DFT results

ωB97M-V/SMD//B3LYP-D4 gives Si–N bond cleavage by water, assisted by acetic acid, in the aqueous phase for the silicon nitride cluster Si(NHSiH3)2F–NHSiH3 (3 further explicit waters, etchant at 1 mol/L, associative path) (remark: this method missed its lab check) an electronic complexation energy (reactant complex minus separated reactants) of -34.9 kJ mol⁻¹, an electronic energy of the first transition state (Si-O bond formation) relative to the separated reactants of -20.1 kJ mol⁻¹, an electronic energy of the first intermediate (adduct) relative to the separated reactants of -40.7 kJ mol⁻¹, a relative electronic energy of TS2 (H transfer, separated reactants as zero) of -20.2 kJ mol⁻¹, a ΔE_elec of INT2 (adduct) vs. separated reactants of -40.5 kJ mol⁻¹ and a ΔE(TS3, H transfer) relative to isolated reactants of -39.8 kJ mol⁻¹.
ωB97M-V/SMD//B3LYP-D4 gives the Si(NH2)3-NH2 + H3O⁺ acid hydrolysis reaction in water (Si–N cleavage, silicon nitride cluster model) (2 further explicit waters, etchant at 1 mol/L, associative path) (remark: this method missed its lab check) an electronic complexation energy (reactant complex minus separated reactants) of -97.6 kJ mol⁻¹, an electronic energy of the first transition state (Si-O bond formation) relative to the separated reactants of -85.4 kJ mol⁻¹, an electronic energy of the first intermediate (adduct) relative to the separated reactants of -103.4 kJ mol⁻¹, an electronic energy of TS2 (3 H transfers) relative to the separated reactants of -79.6 kJ mol⁻¹, a ΔE_elec of INT2 (adduct) vs. separated reactants of -180.1 kJ mol⁻¹ and a TS3 electronic energy (Si-N bond breaks, vs. free reactants) of -129.4 kJ mol⁻¹.